DFT results

rhombohedral Al₂Mo₃Nb₃ in No. 155, (0001)-plane biaxial strain: +2% by DFT (PBEsol) => out-of-plane strain normal to (0001) -1.869 %
Li8GeO6 in R-3, -0.8% biaxial strain in the (0001) plane by DFT (PBEsol) => out-of-plane strain normal to (0001) 0.504 %